Simulation summary

Within DFT-r2SCAN, AuScS2 (space group R-3m) is found to have a cell volume per atom of 23 Å3/atom.

Within DFT-r2SCAN, a (110)-oriented surface of rubidium carbodiimide (Rb2CN2) (space group C2/m) is found to have a surface formation energy of 0.3 J/m2.